Computed values

[GGA-PBEsol] ZnHgTe2 (P3m1, No. 156): bulk modulus B_0 = 45 GPa
[PET-OMat-S (machine-learned potential)] NbV5Ta (P-1, No. 2): bulk modulus B_0 = 164 GPa
[PET-OMat-S (machine-learned potential)] Hf3ZrBi2P2 (P3m1): bulk modulus B_0 = 111 GPa
[PET-OMAD-S (machine-learned potential)] AlAg2SrSe4 (I222, No. 23): bulk modulus B_0 = 49 GPa
[HSE] CdMgBa2 (P4/mmm, No. 123): bulk modulus B_0 = 17 GPa
[SevenNet-0 (machine-learned potential)] Ga2InP2Sb (Imm2, No. 44): bulk modulus B_0 = 52 GPa
[DFT-LDA] YRhAu2 (I4/mmm): bulk modulus B_0 = 166 GPa
[r²SCAN] BaSrAl4Ge4 (Cmmm) (remark: doubtful: it relaxed to a cell whose proportions differ from the given one's by over 8%): bulk modulus B_0 = 51 GPa
[PET-OMAD-S (machine-learned potential)] HfMoN2 (P-6m2): bulk modulus B_0 = 289 GPa
[DFT-LDA] NbS2H (R3m, No. 160): bulk modulus B_0 = 65 GPa
[GGA-PBEsol] Ta2AgNaN4 (I-4, No. 82): bulk modulus B_0 = 98 GPa
[r²SCAN] In2AgAsTe2 (I-4m2, No. 119): bulk modulus B_0 = 46 GPa
[Stillinger-Weber (force field)] CdZn4Se2Te3 (Cm): bulk modulus B_0 = 60 GPa
[PET-MAD-S 1.6 (machine-learned potential)] SnAg2Si3As6 (P1, No. 1): bulk modulus B_0 = 59 GPa
[PET-OMat-S (machine-learned potential)] Sn3GaMg4Sr4 (Pm, No. 6): bulk modulus B_0 = 34 GPa
[MACE-MPA-0 (machine-learned potential)] RuMo5Nb6 (Immm, No. 71): bulk modulus B_0 = 259 GPa
[PET-OMat-S (machine-learned potential)] Ag8Mn (I4/mmm, No. 139): bulk modulus B_0 = 84 GPa
[MACE-MPA-0 (machine-learned potential)] SnNb6Hf6Si3 (R-3, No. 148): bulk modulus B_0 = 152 GPa
[PET-OMat-S (machine-learned potential)] Al5PtCo4 (P4/mmm, No. 123): bulk modulus B_0 = 177 GPa
[GGA-PBEsol] CdK2CsF5 (Immm, No. 71): bulk modulus B_0 = 37 GPa
[PET-MAD-S 1.6 (machine-learned potential)] NbTa4Se4 (I4/m, No. 87): bulk modulus B_0 = 127 GPa
[r²SCAN] Al5Cu2NiCoRu (Amm2, No. 38): bulk modulus B_0 = 166 GPa
[PET-OMat-S (machine-learned potential)] IrCo2Ni (P-6m2): bulk modulus B_0 = 203 GPa
[MEAM (force field)] NiCoFe8Mn4 (C2, No. 5): bulk modulus B_0 = 164 GPa